* TlGaTe2 in I4/mcm, -4.5% uniaxial strain along [001]: GGA-PBEsol mean strain normal to the load axis 1.459 %
* InGa4AlN6 in P3m1, -1% strain applied along the [0001] axis: GGA-PBEsol mean strain normal to the load axis 0.223 %
* Mn2AuZn in P4/mmm, +2% strain applied along the [110] axis: GGA-PBEsol mean strain normal to the load axis -0.529 %
* NbWTe4 in P-6m2, -0.5% strain applied along the [1-100] axis: rev-vdW-DF2 mean strain normal to the load axis 0.131 %
* TaNb4N5 in P-6m2, +2% uniaxial strain along [11-20]: r²SCAN mean strain normal to the load axis -0.436 %
* Mg2ZnO3 in P-3m1, -0.8% uniaxial strain along [1-100]: r²SCAN mean strain normal to the load axis 0.187 %
* NbMo3C2N2 in P3m1, +1.6% strain applied along the [11-20] axis: GGA-PBEsol mean strain normal to the load axis -0.343 %
* defect chalcopyrite HgGa2Se4, +1.5% strain applied along the [001] axis: GGA-PBEsol mean strain normal to the load axis -0.580 %